Computed values

AlTiN<sub>2</sub> (I4<sub>1</sub>/amd), carbon trapped by the nitrogen vacancy
functional: DFT (r2SCAN)
remark: not checked against measurements
log10 of the vacancies per host atom needed to trap half of the C (100 °C): -91.7
log10 of the vacancies per host atom needed to trap half of the C (400 °C): -50.8
log10 of the vacancies per host atom needed to trap half of the C (800 °C): -31.8